Simulation summary

Mg-Zr-Sn compound MgZr$_{2}$Sn (P4/mmm) by PBEsol (remark: without LO-TO splitting) => highest optical phonon frequency at Γ 269 cm^-1